DFT results

compound  space group  theory  ΔH_f [eV per atom]
Y2HgAl  P4/mmm  DFT (PBEsol)  -0.52